Calculated properties

ScInN$_2$ in P4/mmm (-1% biaxial strain in the (001) plane) was studied in r2SCAN meta-GGA, where its theoretical energy band gap equals 1.05 eV.